Calculated properties

compound & symmetry & system & method & result \\
\hline
Nb2CrPt9 & P4/mmm & V_Pt^0 defect (site 3 of 4), 24-atom supercell & GGA-PBEsol & N(E) within ~0.4 eV of EF 0.639 states/eV per atom; spin polarization around the Fermi energy 37.76 %; net magnetic moment of the simulation cell (spin only) 8.299 Bohr magnetons; largest local spin magnetic moment μ_spin 3.393 Bohr magnetons \\
Ti5Rh3 & P63/mcm & Zr_Ti defect (8-fold site), substitution level 1/20 & r2SCAN meta-GGA & N(E) within ~0.4 eV of EF 1.068 states/eV per atom \\
PtAg2Cu3 & Pmmm & - & GGA-PBEsol & N(E) within ~0.4 eV of EF 0.354 states/eV per atom \\
CaAuZn3 & C2/c & In substituting for Au, 1 in 6 & r2SCAN+D3(BJ)-ATM & N(E) within ~0.4 eV of EF 0.424 states/eV per atom \\
ordered W0.5Mo0.5Si & P4mm & Mn_Mo defect, substitution level 1/8 & HSE12s & N(E) within ~0.4 eV of EF 0.274 states/eV per atom \\
ZrCo5NiSi6 & Cmm2 & - & GGA-PBEsol & N(E) within ~0.4 eV of EF 0.660 states/eV per atom; largest local spin magnetic moment μ_spin 0.035 Bohr magnetons; ΔE_mix vs. P6/mmm ZrCo6Si6 and P6/mmm ZrNi6Si6 3.724 meV atom⁻¹ \\
Zr8Zn7Cu & Cmmm & middle pair & r2SCAN+SOC & N(E) within ~0.4 eV of EF 0.648 states/eV per atom \\
Ba3Cu2Si4 & C2/m & neutral Si-on-Cu antisite, 27-atom cell & r2SCAN meta-GGA & N(E) within ~0.4 eV of EF 0.454 states/eV per atom \\